Simulation summary

| compound | space group | functional | r²SCAN bandgap excluding SOC [eV] |
|---|---|---|---|
| K5OBrCl2 | Immm, No. 71 | r²SCAN | 1.58 |
| C22H30N2O12 | P-1 | r²SCAN | 3.05 |